First-principles data

1. In2GaAlO6 in P-6m2: PBE+D3(BJ) (remark: without LO-TO splitting) maximum zone-center phonon frequency (no LO-TO splitting) 727 1/cm
2. IrNi3Si4 in Pm: GFN1-xTB (tight binding) (remark: doubtful: it relaxed to a cell whose proportions differ from the given one's by over 8%; without LO-TO splitting) maximum zone-center phonon frequency (no LO-TO splitting) 341 1/cm
3. HfSSe in P-3m1: rev-vdW-DF2 (remark: without LO-TO splitting) maximum zone-center phonon frequency (no LO-TO splitting) 313 1/cm
4. cubic potassium tantalate, under biaxial strain of -3% in the (001) plane, other dimensions fixed: r²SCAN (remark: without LO-TO splitting) maximum zone-center phonon frequency (no LO-TO splitting) 656 1/cm [observed: unstrained KTaO3 (cubic perovskite, Pm-3m): highest zone-centre phonon = 838 cm⁻¹ (295 K, infrared reflectance)]